{"compound": "tetragonal VNa2KSe4", "space_group": "I-42m", "method": "PET-OMat-S+D3(BJ) (machine-learned potential)", "atomic volume [Å³/atom]": 28.2}